Within PBEsol, one layer of pseudomorphic Cu on Rh(111) (remark: the added element's arrangement is assumed) is found to have a d-band centre of top-layer Cu with respect to EF of -2.11 eV.
Cu(100) with a quarter monolayer of N was studied in r2SCAN+rVV10 (remark: the added element's arrangement is assumed), where its d-band centre of top-layer Cu with respect to EF equals -2.86 eV.
a pseudomorphic copper monolayer on tungsten (110) was studied in r2SCAN+rVV10 (remark: the added element's arrangement is assumed), where its d-band centre of top-layer Cu with respect to EF equals -2.51 eV.